First-principles data

[r²SCAN] polar orthorhombic HfO2 in Pca2_1, nearest-neighbor H_i–Ti_Hf pair, charge +2, C1 symmetry, local vibrational mode: the highest of 3, mainly a stretch of O-H: harmonic frequency shift on replacing the defect's hydrogen with deuterium = -966.7 cm⁻¹, ratio of harmonic wavenumbers before and after replacing the H atom in the defect with deuterium = 1.375, Δω_harm (¹⁶O → ¹⁸O at an O site 0.97 Å from the defect H) = -11.2 cm⁻¹
[transition-state theory on r2SCAN+rVV10 with PBEsol's prefactor] a single Bi adatom at a close-packed step of Ta(110) (remark: this method missed its lab check on barriers; the program warned about an electronic state; the slab's magnetism may be an artefact): downhill hop rate across the step edge, per path, 25 °C = 0.00090 s⁻¹, downhill hop rate across the step edge, per path, 100 °C = 1.0 s⁻¹, downhill hop rate across the step edge, per path, 250 °C = 3100 s⁻¹, downhill hop rate across the step edge, per path, 400 °C = 260000 s⁻¹
[r²SCAN] orthorhombic Si2CN4 in Aea2, Mo_C defect (remark: the spin is unsure): number of unpaired electrons in the -4 charge state = 0.0, local magnetic moment on the Mo atom in charge state +1, within its PAW sphere = 0.83 μB, local magnetic moment on the Mo atom in charge state 0, within its PAW sphere = 1.55 μB, local magnetic moment on the Mo atom in charge state -1, within its PAW sphere = 0.72 μB, local magnetic moment on the Mo atom in charge state -3, within its PAW sphere = 0.60 μB
[rev-vdW-DF2] ZnS(110) (B3 structure) with a partially dissociated H2S layer (1:1 with surface Zn, one-third present as SH + H), band of the S-H stretch of SH bonded to Zn (mixed with the free S-H stretch of hydrogen-bonded SH2 bonded to Zn; one mode per cell), cell area 1.2 nm² (remark: not checked against measurements): IR intensity per cell with the field normal to the surface = 0.2 km/mol
[rev-vdW-DF2//r2SCAN+rVV10] initially clean Ru(10-10) after adsorption of 17.4 N atoms per nm², reaction N(g) → N(surface), 0.92 nm² surface cell (remark: r2SCAN+rVV10 missed its lab check; a rebuilt layer, which a real surface needn't reach; r2SCAN+rVV10's magnetism here may be an artefact): mean differential reaction energy over the range from zero to this coverage = -5.29 eV
[HSE] monoclinic ZrO2 in P2_1/c, nearest-neighbor Sr_Zr–Ge_Zr pair, minimum-energy configuration at every charge state (remark: the pair may not be bound; its two charges lie on unlike sites or axes; not checked against measurements): (2-/4-) CTL above the VBM = 4.35 eV, pressure coefficient of the (-2/-4) charge transition level with respect to the valence band edge = 43 meV/GPa, shift per unit pressure of the (-2/-4) trap depth measured from the conduction band edge, E_C − E_T = -47 meV/GPa
[HSE] wurtzite GaN in P6_3mc, nearest-neighbor F_N–Al_Ga pair, charge +1, spin 1/2, about Cs symmetry, nucleus: N with 4 Ga at 1.91 to 1.97 Å, 3.75 Å from the atom with the most spin, mean of 2 alike (remark: this charge is never the stable one): smallest-magnitude principal value of the ¹⁴N hyperfine tensor = 9.63 MHz, ¹⁴N principal hyperfine coupling constant (middle by magnitude) = 9.70 MHz, largest-magnitude principal component of the nitrogen-14 hyperfine interaction = 13.1 MHz, core contribution to A_iso(¹⁴N) = -0.88 MHz
[HSE06-D3(BJ)//r2SCAN+rVV10 with a ωB97M-V cluster correction] OH/H-terminated Si0.5Ge0.5(100) (OH on Si and H on Ge in each dimer, alternating sides of the row), etch step (*GeH)(*Si)2Si(OH) + HF(g) + H2O(g) → (*GeH)(*Si)SiF(OH) + *SiH + H2O(g) (HF breaking the Si-Si back bond, with H2O as the proton's relay), Si site with initial bond lengths Si–O 1.66 Å, Si–Si 2.35 and 2.36 Å, Si–Ge 2.47 Å, cleavage of the 2.35 Å bond, 1.22 nm² surface cell (remark: not checked against measurements; one random arrangement of the alloy; other bonds change too): ΔE_rxn with reactants and products at infinite separation = -0.84 eV, reaction energy from separated reactants to adsorbed products = -1.30 eV
[ωB97M-V/SMD//B3LYP-D4] second intermediate in the aqueous cleavage of the Si-Ge bond of SiH2(OH)-GeH3 (a cluster model of SiGe) by F⁻ with NH4⁺, 3 further explicit waters, etchant at 1 mol/L, its parts already together, associative path; at this point: with the bond broken and a new group on the center: IAO partial charge of the central Si = 1.43 e, IAO charge q(Ge) of the leaving atom = -0.35 e, Si-F WBO (newly formed bond) = 0.59
[HISS] alpha-quartz SiO2 in P3221, C on O's site next to P on Si's site, net spin 0 μB at charge +3 and 1 μB at charge +2 (remark: one charge is never the lowest (negative U); the pair isn't bound at some charges; an unsure charge correction; one vibration describes it poorly; such barriers missed their lab check, and real ones can be far lower): classical activation energy for hole capture at charge +2, from the CC diagram = 0.00 eV, Marcus barrier for valence-band hole capture by the +2 charge state = 0.03 eV
[r²SCAN] cubic SiC in F-43m, Ni_Si at the Si core of the 90° Shockley partial dislocation, Burgers vector 1/6⟨112⟩, line along ⟨110⟩, glide plane (111), core structure: glide set, with the double-period reconstruction, one defect per 12.3 Å of line: Ni nearest-neighbour distance at the dislocation core (q = 0) = 1.86 Å, Loewdin partial charge of the nickel atom at the dislocation core, for overall defect charge 0 = 0.82 e, core-centre distance of the minimum-energy site, charge 0 = 0.7 Å, percentage excess in Voronoi volume, in the pristine core, at its preferred site in charge state 0 = 11.7 %
[HSE] paraguanajuatite (Bi2Se3), Si_i defect (remark: a lower state may be missing; this method missed its lab check): most positive stable charge state = 4 e, lower limit of the stable charge states = 0.00 e
[RPBE//rev-vdW-DF2] O adatom on Ir(211) precovered with 5.5 O atoms per nm², surface cell area 1.82 nm² (remark: the same calculation in rev-vdW-DF2 missed its lab check on clean surfaces; the search may have missed a lower arrangement of the layer): formation energy referenced to gas-phase H2O and H2 = 1.11 eV
[r2SCAN+rVV10] clean InN(11-20) surface, reaction Ga(C2H5)3(g) → Ga(C2H5)2* + C2H5* (dissociative adsorption; Ga(C2H5)2 goes to the N atom and C2H5 to the In atom) at two bonded surface atoms (bare In and bare N), 1.40 nm² surface cell: TS distance between the Ga and N atoms that become bonded = 1.97 Å, TS distance between the C and In atoms that become bonded = 2.39 Å, TS bond length of the Ga–C bond that is cleaved = 2.29 Å, lower bound on the imaginary vibrational wavenumber of the transition state = 43 cm⁻¹
[r²SCAN] amorphous Ga-Zn mixed oxide with a molar Ga-to-Zn ratio of 1:1, O atom (bonded to 1 Ga and 2 Zn; 3.92 Å from the defect) at interstitial H (charge -1; as a hydroxyl; nearest metals Zn at 2.2 Å, Zn at 2.3 Å, Zn at 2.4 Å, Zn at 2.5 Å and Zn at 2.8 Å) (remark: such values missed their lab check; a learned potential made the glass; metals trap two of the electrons; includes a lasting rearrangement of the glass): ¹⁷O NMR quadrupolar coupling parameter C_Q = 3.25 MHz, EFG tensor asymmetry = 0.49
[PBE0-D3(BJ)/SMD//B3LYP-D4] aqueous cleavage of the Si-O bond of Si(OH)2-O in the ring Si(OH)2O(Si(OH)2O)2 (a cluster model of strained SiO2) by water (helped by H3PO4), with 3 extra explicit water molecules and 1 M etchant, via an associative route (remark: this method missed its lab check): log10(k_Eyring/s⁻¹) per bond at 25 °C with 1 mol/L etchant = 0.5
[r2SCAN+rVV10] clean AlAs(110) surface, reaction Te (adatom) + As (top layer) → Te (top layer) + As (adatom) (an adatom's exchange into the top layer), 1.36 nm² surface cell (remark: not checked against measurements): energy of reaction = 0.22 eV, energy of reaction to the product, lowest-energy site found = 0.15 eV
[rev-vdW-DF2//r2SCAN+rVV10] tetragonal SrTiO3(001) with SrO termination, initially bare, after exchange of 7.4 O/nm², each for 2 Cl, removal of one surface atom as TiCl4(g), 1.21 nm² surface cell (remark: not checked against measurements; a rebuilt layer, which a real surface needn't reach; an upper bound): energy cost of removal at the easiest site found, with any ligands abstracted from the surface = 4.55 eV
[r2SCAN+rVV10] monolayer HfSSe on monolayer HfS2, S-Hf-Se from the bottom, in AbC BcA stacking, stacking sequence read from the bottom up, capital letters denote anions, lattice-matched by strain (remark: not checked against measurements): zone-center VBM energy with the top-side vacuum level set to zero = -6.068 eV, fraction of the VBM state localized on layer 1 from the bottom = 0.00 %, fraction of the VBM state localized on layer 2 from the bottom = 100 %, CBM energy at the M point referenced to the top-surface vacuum level = -5.208 eV, layer-resolved CBM weight (layer 1, numbered bottom to top) = 63 %, layer-resolved CBM weight (layer 2, numbered bottom to top) = 37 %
[RPBE on r2SCAN+rVV10 geometries] (001)-oriented polar orthorhombic Hf0.5Zr0.5O2 film (space group Pca2_1) between two short-circuited RuAl(110) electrodes, 8 cation planes thick, ordered alloy, CsCl-type RuAl strained to fit the film, abrupt single-domain model, polarization counted from cubic fluorite, with 1/2 O added and 1/2 H added for each outermost cation at its top interface, polarized toward the top interface (remark: the same calculation in HSE06 missed its lab check): conduction-band offset from the electrode Fermi level (P away from the interface) = 1.44 eV, conduction-band offset from the electrode Fermi level (P toward the interface) = 1.69 eV, hole injection barrier at the electrode from which the polarization points away = 2.71 eV, Φ_p (P pointing toward the interface) = 2.46 eV
[r2SCAN + one-dimensional multiphonon theory with HSE06 coupling] diamond cubic Si in Fd-3m, B on Si's site next to interstitial Si, net spin 1 μB at charge 0 and 0 μB at charge -1 (remark: one charge is never the lowest (negative U); such values missed their lab check badly, and real capture can be far faster): direct multiphonon-emission cross section for conduction-band electron capture at 300 K, q = 0 = 2e-14 cm²
[r²SCAN] a-In–Ga–Zn–O with cation ratio In:Ga:Zn = 1:4:1, O atom (bonded to 1 In and 2 Ga; 2.35 Å from the defect) at interstitial H (charge -1; as a hydroxyl; nearest metals In at 2.4 Å, Ga at 2.5 Å, Ga at 2.7 Å, In at 2.8 Å and In at 2.8 Å) (remark: such values missed their lab check; a learned potential made the glass; metals trap two of the electrons, and in HSE06 such forms are almost never as stable as charge +1; includes a lasting rearrangement of the glass): ¹⁷O NMR quadrupolar coupling parameter C_Q = 4.82 MHz, EFG tensor asymmetry = 0.50
[PBE0-D3(BJ)//ωB97X-D3(BJ)] the gas-phase dissociative ionization e⁻ + Hf(NMe2)(OH)2 → Hf(OH)2 + NMe2⁺ (rearranged) + 2 e⁻ (remark: not checked against measurements): minimum energy thermochemically required for the reaction at 0 K = 9.73 eV
[G0W0@ωB97X-D3(BJ)//ωB97X-D3(BJ)] gaseous Bi(NMe2)3, name: tris(dimethylamido)bismuth (remark: not checked against measurements): binding energy of the occupied level numbered 8 from the HOMO, degenerate sets counted once = 13.5 eV, binding energy of the occupied level numbered 9 from the HOMO, degenerate sets counted once = 13.7 eV, binding energy of the occupied level numbered 10 from the HOMO, degenerate sets counted once = 14.3 eV, binding energy of the occupied level numbered 11 from the HOMO, degenerate sets counted once = 14.4 eV, binding energy of the occupied level numbered 12 from the HOMO, degenerate sets counted once = 14.7 eV, binding energy of the occupied level numbered 13 from the HOMO, degenerate sets counted once = 15.0 eV